Computed values

We ran rev-vdW-DF2 on HCl adsorbed on Cl-precovered (8.6 nm⁻²) Al-terminated Al₃Ta(110) (supercell area of 1.4 nm²) (remark: the surface itself rearranges; the layer has a lower arrangement that the search missed; may include a further rebuilding of the surface) and found that its intramolecular Cl–H bond length of the adsorbed species is 1.31 Å.